Simulation summary

crystal & space group & theory & volume [Å³ per atom] \\
\hline
Hf$_3$TiCN$_3$ & Pmmm & HSEsol & 11.1 \\